## Mn2Ag2AlS6 (C2/m)
r2SCAN results
density of states within about 0.4 eV of the Fermi level: 0.367 states/eV per atom
spin polarisation near the Fermi level: 39.44 %
largest spin moment on one atom: 3.367 μB

## InNi2Sn4Y4 (P-1, triclinic)
AM05 results
density of states within about 0.4 eV of the Fermi level: 0.509 states/eV per atom

## ordered Ag3In0.5Al0.5 (R-3, rhombohedral), lead substitutional on indium, 1 in every 4 substituted
PBEsol results
density of states within about 0.4 eV of the Fermi level: 0.269 states/eV per atom

## Si2Ti (P3212, trigonal), lead substitutional on silicon, 1 in every 18 substituted
PBEsol results
density of states within about 0.4 eV of the Fermi level: 0.428 states/eV per atom

## Ti3Pt4Si4 (C2/m)
PBEsol results
density of states within about 0.4 eV of the Fermi level: 0.554 states/eV per atom

## NNiSiSr (P4/nmm, tetragonal), carbon substitutional on nitrogen, 1 in every 8 substituted
HSE06 results
density of states within about 0.4 eV of the Fermi level: 0.224 states/eV per atom

## GaNiPd (P4/nmm, tetragonal), zinc substitutional on palladium, 1 in every 8 substituted
HSE06 results
density of states within about 0.4 eV of the Fermi level: 0.306 states/eV per atom

## C3Ta2TiV3 (P3m1, trigonal), nitrogen substitutional on carbon (site 2 of 3), x_N = 16.7%
TASK results
density of states within about 0.4 eV of the Fermi level: 0.435 states/eV per atom

## Au4Pd2Ti (C2/m, monoclinic), scandium substitutional on titanium, 1 in every 4 substituted
optB88-vdW results
density of states within about 0.4 eV of the Fermi level: 0.506 states/eV per atom

## Ti3Ir2Ga3 (P-62m), neutral Ga-on-Ti antisite, 24-atom cell
HSE06 results
density of states within about 0.4 eV of the Fermi level: 0.303 states/eV per atom

## SbSn3Y2 (I41/amd, tetragonal), neutral yttrium monovacancy, 24-site supercell
LDA results
density of states within about 0.4 eV of the Fermi level: 0.507 states/eV per atom

## CdPPt5 (P4/mmm, tetragonal), gallium substitutional on cadmium, 1 in every 4 substituted
MGGAC results
density of states within about 0.4 eV of the Fermi level: 0.338 states/eV per atom

## D03 AlFe3, lithium substitutional on aluminum, 1 in every 8 substituted
PBEsol results
density of states within about 0.4 eV of the Fermi level: 1.064 states/eV per atom
spin polarisation near the Fermi level: -18.12 %
net spin moment of the cell: 47.08 μB
largest spin moment on one atom: 2.336 μB

## Rh3Pd (I4/mmm), neutral Rh vacancy (site 2 of 2), 32-atom cell
MGGAC results
density of states within about 0.4 eV of the Fermi level: 1.461 states/eV per atom

## InNi6Sb (P-6m2, hexagonal)
r2SCAN results
density of states within about 0.4 eV of the Fermi level: 0.873 states/eV per atom

## Al3Rh (P42/mnm, tetragonal), germanium substitutional on aluminum (2-fold site), 1 in every 24 substituted
r2SCAN results
density of states within about 0.4 eV of the Fermi level: 0.210 states/eV per atom

## GaO4Zn3 (I-42m, tetragonal), neutral gallium-on-zinc antisite defect (site 2 of 2), 32-site supercell
PBEsol results
density of states within about 0.4 eV of the Fermi level: 0.126 states/eV per atom

## C2GaSnZr4 (P-6m2, hexagonal), neutral zirconium-on-gallium antisite defect, 32-site supercell
r2SCAN results
density of states within about 0.4 eV of the Fermi level: 0.407 states/eV per atom

## InNiSc2 (P4/mmm, tetragonal), neutral carbon interstitial, 32-site supercell
SOGGA11 results
density of states within about 0.4 eV of the Fermi level: 0.588 states/eV per atom

## C5MoTiZr3 (Cm, monoclinic), neutral boron interstitial, 30-site supercell
MS-PBEl results
density of states within about 0.4 eV of the Fermi level: 0.244 states/eV per atom

## Al (I4/mmm, tetragonal), substitutional bismuth, 1 in every 36 substituted
BEEF-vdW results
density of states within about 0.4 eV of the Fermi level: 0.402 states/eV per atom

## ordered NbMnNiAl0.5Ga0.5 (P-4m2, tetragonal)
TPSS results
density of states within about 0.4 eV of the Fermi level: 0.817 states/eV per atom

## B2Ir2Sr (Fddd, orthorhombic)
r²SCAN+SOC results
density of states within about 0.4 eV of the Fermi level: 0.177 states/eV per atom

## InTi3 (Fm-3m, cubic), neutral titanium-on-indium antisite defect, 32-site supercell
r²SCAN+D3(BJ) results
remark: doubtful: the run may have ended in a false, metastable or unconverged electronic or spin state
density of states within about 0.4 eV of the Fermi level: 0.959 states/eV per atom
spin polarisation near the Fermi level: -17.48 %
net spin moment of the cell: 26.9 μB
largest spin moment on one atom: 1.659 μB

## CuGaPd2Sc4 (R-3m, rhombohedral)
BEEF-vdW results
density of states within about 0.4 eV of the Fermi level: 0.763 states/eV per atom

## Ga2NiRh3 (P4/mmm, tetragonal), germanium substitutional on gallium, 1 in every 8 substituted
HSE12 results
remark: doubtful: the cell isn't fully relaxed
density of states within about 0.4 eV of the Fermi level: 0.204 states/eV per atom
spin polarisation near the Fermi level: -32.14 %
net spin moment of the cell: 6.835 μB
largest spin moment on one atom: 1.463 μB

## GaRhRuTa (I-4m2, tetragonal), zinc substitutional on gallium, 1 in every 8 substituted
r2SCAN results
density of states within about 0.4 eV of the Fermi level: 0.305 states/eV per atom

## Sn2Si3C2Ge3 (I-4m2), Ga substituting for Si (next to 4 C), 1 in 15
BEEF-vdW results
density of states within about 0.4 eV of the Fermi level: 0.097 states/eV per atom

## Ge2Rh4Y (P42/mnm, tetragonal), ruthenium substitutional on rhodium, 1 in every 16 substituted
r2SCAN results
density of states within about 0.4 eV of the Fermi level: 0.631 states/eV per atom

## Cu5Mg (P6/mmm, hexagonal), zinc substitutional on magnesium, 1 in every 6 substituted
AM05 results
density of states within about 0.4 eV of the Fermi level: 0.325 states/eV per atom

## Ag6AuIn2 (C2/m, monoclinic), neutral silver-on-indium antisite defect, 36-site supercell
LDA results
density of states within about 0.4 eV of the Fermi level: 0.279 states/eV per atom

## Ca2PdPt3Si4 (C222, orthorhombic), neutral silicon self-interstitial, 30-site supercell
SG4 results
density of states within about 0.4 eV of the Fermi level: 0.375 states/eV per atom